First-principles data

According to HSE06 hybrid DFT, the (311) VPt3 surface [Pm-3m] (slab thickness = 7.0 Å) (remark: doubtful: it includes the strain energy of another functional's geometry) has a surface energy of 2.4 J/m².